the (11-20) Mg2AsI surface (P3m1, #156) (6.2 Å film) was studied in SCAN (remark: doubtful: it includes the strain energy of another functional's geometry), where its surface energy γ equals 0.59 J/m2.